Calculated properties

LDA on r2SCAN+rVV10 geometries run on Y in place of Hf at the 180° domain wall on (010) in polar orthorhombic (Pca21) Hf0.5Zr0.5O2, with the tetragonal pattern kept and the polar layers in register, cations ordered in planes that alternate along c, at -2% biaxial strain across the polar axis, charge -1, defect at (0, 0, 0) of the non-polar parent's cell, one defect per 53 Å² of wall, wall moving with oxygen staying in its cation tetrahedron (remark: not checked against measurements; the wall slides freely from some places; no true barrier, as the top lies below an end in this method; uncorrected for its images' field, which can attract the wall; may be far too low, as this method favours a form midway through the step) finished: ΔE‡ of the domain-wall step through the defect, easier direction = -0.051 eV
r2SCAN on r2SCAN+rVV10 geometries run on P in place of N at the 180° domain wall on (21-30) in wurtzite GaN, an IDB* with a kink every 2½ cells, whose step moves those kinks, charge 0, one defect per 87 Å² of wall (remark: not checked against measurements) finished: ΔE‡ of the domain-wall step through the defect, easier direction = 0.992 eV, energy barrier for the domain wall to step through the defect in the harder direction = 0.999 eV, highest overall energy barrier for domain-wall motion past the defect in the easier direction = 1.294 eV, ΔE_barrier for the DW to pass the defect, overall, harder direction = 1.323 eV, DW migration barrier, defect-free, same wall area = 1.135 eV